Calculated properties

Task: estimate the r²SCAN result for cubic CdS (space group F-43m, cubic) (sheared along [11-2] on (111), cell otherwise free to relax).
Answer: min. phonon freq. (42% shear strain, small-supercell q-points, excl. Γ acoustic modes, imaginary if < 0) 0.90 THz

Q: What does RPBE//rev-vdW-DF2 give for adsorbed AlI3 on the Al-terminated (001) surface of θ-CuAl2 with an acetylacetonate (acac) precoverage of 2.2 per nm² (1.83 nm² cell, acac: acetylacetonate) (remark: the same calculation in rev-vdW-DF2 missed its lab check on clean surfaces; the layer rearranges into a higher form than its reference, and a lower one may exist; an adsorbed state may be short-lived; the layer has a lower arrangement that the search missed; the clean surface's cell may differ in width)?
A: The ΔE_ads relative to the clean surface (positive = weaker adsorption) is 2.09 eV.

Q: What does r²SCAN molecular dynamics give for one impact of a neutral 25 eV Ar atom on self-standing graphene sheet (incident along the normal, aimed at a point 0.1 Å from the highest C atom, on a line that passes 0.10 Å from C at the top and 1.36 Å from C at the top, slab at 0 K, depths below the host's highest atom, negative above it) (remark: one trajectory, not a mean)?
A: The total kinetic energy of the slab atoms after 1.2 fs is 0.00 eV, the total kinetic energy of the slab atoms after 7.1 fs is 0.00 eV, the total kinetic energy of the slab atoms after 13.1 fs is 0.07 eV, the total kinetic energy of the slab atoms after 19.8 fs is 1.47 eV, the total kinetic energy of the slab atoms after 23.1 fs is 3.59 eV and the total kinetic energy of the slab atoms after 33.3 fs is 9.91 eV.

Task: estimate the rev-vdW-DF2 result for the band of the symmetric C-H stretch of CH3 bonded to O (3 modes per cell) at the reacting site after the step O-H* + Si(nPr)(OMe)3 → O-Si(OMe)3* + C3H8 on amorphous SiO2 with a surface OH density of 4.1 nm⁻² (computational cell 1.5 nm² in area) (remark: one small patch, and a learned potential made the glass; the product may have lower forms).
Answer: avg. bond length (stretching bonds) 1.102 Å

Task: estimate the rev-vdW-DF2 on r²SCAN+rVV10 geometries result for the reaction Si-Si + H2 → Si-H + H-Si of one molecule with one Si-Si bond in Si-rich a-SiN:H with 13 at.% H (Si52N56H16 model) (one scissile bond of 2.6 Å chosen for a low-energy transition state, 2 N and 2 Si around the attacked Si, 1 N and 3 Si around the leaving Si at 109°, 112° and 126° to the scissile bond) (remark: not checked against measurements; the glass is a bond-switching model).
Answer: E(pre-reaction complex) − E(empty glass) − E(free molecule) -0.12 eV

Q: What does r²SCAN+rVV10 give for a ferroelectric o-phase (Pca21) Hf0.5Zr0.5O2 (001) layer between two grounded W (110) contacts (8 cation planes thick, ordered alloy, bcc W strained to fit the film, abrupt single-domain model, polarization counted from cubic fluorite, with 1/2 O added for each outermost cation at its top interface, at the bottom electrode) (remark: this method missed its lab check; includes any change in the interface's bonding)?
A: The ΔφBn on switching P from pointing toward the electrode to pointing away from it is -0.52 eV and the effective screening length λ is -0.041 Å.

Q: What does r²SCAN+rVV10 give for w-ZnS:Ca with Ca at 33.3% of cation sites (zero stress, one Zn32Ca16S48 special quasirandom structure (SQS), single-domain) (remark: not checked against measurements)?
A: The e33 is 0.98 C/m2, the e31 is -0.23 C/m2, the e15 is -0.31 C/m2 and the e31,f is -0.47 C/m2.

Q: What does r²SCAN give for an O atom (bonded to 4 In; to 3 In without the defect; 2.44 Å from the defect) at an O vacancy with one H 2.5 Å away (charge -1; as H on metal; the missing O was bonded to 4 In; the metals nearest to the vacant site are In at 1.9 Å, In at 2.0 Å, In at 2.0 Å, In at 2.4 Å and In at 3.7 Å) in amorphous indium gallium zinc oxide with an atomic ratio of In:Ga:Zn = 4:1:1 (remark: such values missed their lab check; a learned potential made the glass; the structure isn't a minimum in HSE06; it may ionize in a larger cell; metals trap two of the electrons, and in HSE06 such forms are almost never as stable as charge +1; includes a lasting rearrangement of the glass)?
A: The oxygen-17 quadrupolar coupling C_Q is 2.97 MHz and the EFG asymmetry parameter η is 0.52.

Task: estimate the r²SCAN result for a near-interface Si dangling bond backed by three Si, HfO2 on Si(001) (0.6 Å into the Si from interface 1, the upper (001) face of Si against HfO2, total charge +1, reaction: Si-H → bare Si + H in a nearby bond) (remark: one path at one site in one model; the same calculation in HSE06 missed its lab check).
Answer: activation energy of the reverse reaction 0.93 eV

Q: What does PBEsol on r²SCAN+rVV10 geometries give for perovskite NaTaO3 ((110) film at 0% biaxial strain, space group P-1, pseudocubic axes a ≤ b) (remark: not checked against measurements)?
A: The average a-axis dynamical effective charge of sodium is 1.07 e, the bb component of the Born effective charge tensor averaged over Na sites is 1.09 e, the ⟨Z*cc⟩ of Na is 1.07 e, the average a-axis dynamical effective charge of tantalum is 8.30 e, the bb component of the Born effective charge tensor averaged over Ta sites is 8.32 e and the ⟨Z*cc⟩ of Ta is 8.30 e.

Task: estimate the LAK on r²SCAN geometries result for an O atom (bonded to 2 In and 1 Ga; 3.52 Å from the defect) at an O vacancy with one H 4.3 Å away (charge +1; as H on metal; the missing O was bonded to 1 In and 2 Ga; the metals nearest to the vacant site are Ga at 1.9 Å, In at 2.0 Å, Ga at 2.3 Å, In at 2.9 Å and Ga at 3.5 Å) in amorphous oxide of In and Ga in the atomic ratio 1:2 (remark: such values missed their lab check; a learned potential made the glass).
Answer: oxygen-17 quadrupolar coupling C_Q 5.87 MHz

Q: What does HSE06 give for a Ti-for-Hf substitution in ferroelectric orthorhombic HfO2 (charge -2, spin 1, about C1 symmetry, nucleus: Hf with 7 O at 2.04 to 2.23 Å, 3.88 Å from the atom with the most spin) (remark: hardly checked against measurements for such a metal; the electron may be partly the host's own; the isotropic part lacks core polarization)?
A: The smallest-magnitude principal value of the ¹⁷⁷Hf hyperfine tensor is 1.87 MHz, the intermediate-magnitude principal value of the ¹⁷⁷Hf hyperfine tensor is 1.93 MHz and the largest-magnitude principal value of the ¹⁷⁷Hf hyperfine tensor is 2.29 MHz.

Q: What does r²SCAN+rVV10//rev-vdW-DF2 give for the reaction Rh(acac)(CO)2* → Rh(CO)2* + acac* on Rh(211) precovered with 5.6 Al per nm² (1.78 nm² cell, acac: acetylacetonate) (remark: the same calculation in rev-vdW-DF2 missed its lab check on clean surfaces' barriers; the barrier may be too high, as the path starts above the reactants' lowest state; the slab's lower magnetic state isn't used; the clean surface's value is doubtful; further bonds break past the saddle)?
A: The ΔETS relative to the clean surface (gas-phase reference for both) is 0.24 eV.

Task: estimate the r²SCAN+rVV10 result for a single B atom adsorbed on clean TiC(100).
Answer: minimum adatom–C distance at the TS of the lowest-barrier hop 1.45 Å, height above the topmost atom of the clean surface at the saddle point of the lowest-barrier hop 1.25 Å, Bader charge at the saddle point for the most favorable hop 0.67 e and abs(ms) of the adatom from Hirshfeld partitioning, saddle point of the lowest-barrier hop 0.61 μ_B

Q: What does ωB97M-V//r²SCAN+rVV10 give for the reaction Zr(Me2amd)2* + F* + H(Me2amd)(g) → Zr(Me2amd)3* + HF(g) (Me2amd = N,N'-dimethylacetamidinate) at a top Zr atom (originally bonded to 6 F; already out on the surface, 6.4 Å from its lattice site) on fluorinated monoclinic ZrO2(-111), with 18.0 F per nm² (in a rebuilt form of the surface, 1.33 nm² cell) (remark: not checked against measurements; includes a rearrangement of the surface; the surface has many rebuilt forms, and lower ones may exist; the surface is metastable, as it has a lower form)?
A: The ligand uptake energy (negative = exothermic) is 0.35 eV.

Task: estimate the ωB97X-D3(BJ) result for the transition state for the gas-phase protolysis reaction SiH(CH3)(OCH3)2 + CH3OH → SiH(OCH3)3 + CH4 (on the singlet surface).
Answer: length of the Si-C bond being cleaved 2.13 Å, Mayer bond order of the scissile silicon–carbon bond 0.72, length of the H-O bond being cleaved 1.16 Å, Mayer bond order of the scissile hydrogen–oxygen bond 0.49, Si···O separation in the nascent bond 1.84 Å and Mayer bond order of the developing silicon–oxygen bond 0.67